- amorphous SiO2 surface with an OH density of 4.1 nm⁻², reaction O-H* + MoCl5 → O-MoCl4* + HCl at a full inhibitor layer of dichlorodimethylsilane (bound by SiMe2Cl2 + H* → SiC2H6Cl* + HCl; 2.8 per nm²), less one molecule per cell,, A = 1.45 nm² per cell: r2SCAN+rVV10 (remark: one patch of a glass that a learned potential made; the slab has a lower form) H–Cl distance between the reacting atoms in the transition state 1.47 angstrom, Mo–O distance between the reacting atoms in the transition state 1.98 angstrom, O–H distance between the reacting atoms in the transition state 1.32 angstrom, Mo–Cl distance between the reacting atoms in the transition state 2.62 angstrom
- amorphous Si3N4 with 4.3 NH2 and 4.3 NH per nm², reaction [C4H10O3Si]H* + MoO2Cl2 → [C4H10O3Si]MoO2Cl* + HCl at a full inhibitor layer of butyltrihydroxysilane (bound by Si(nBu)(OH)3 + NH2* → SiC4H11O3* + NH3; 3.4 per nm²), 1.16 nm² cell: r2SCAN+rVV10 (remark: an unconfirmed saddle; one patch of a glass that a learned potential made; the slab has a lower form) H–Cl distance between the reacting atoms in the transition state 1.40 angstrom, Mo–O distance between the reacting atoms in the transition state 1.97 angstrom, O–H distance between the reacting atoms in the transition state 1.42 angstrom, Mo–Cl distance between the reacting atoms in the transition state 2.87 angstrom